First-principles data

r²SCAN predicts that Hf3ZrPd4Ge4 in Pm, no. 6 (-1% (001) biaxial strain) has a strain energy per atom of 3.107 meV per atom and a ⟨σ∥⟩ (tension positive) of -2.989 GPa. PET-OMAD-S+D3(BJ) (machine-learned potential) gives KSrSb in P4/nmm, no. 129 a single-crystal elastic constant C44 of 4.95 GPa, a Poisson's ratio νH in the Hill approximation of 0.294, a longitudinal acoustic velocity (polycrystalline average) of 2.899 km s⁻¹, a polycrystalline transverse sound velocity of 1.565 km s⁻¹ and a Debye temperature ΘD from the average sound velocity of 152.4 K. PET-OMAD-S (machine-learned potential) gives YAgGa in C2/m, no. 12 a volume of 20 Å³/atom. r²SCAN predicts that ScNiGa5 in P4/mmm, no. 123 has an enthalpy of formation of -0.5 eV/atom.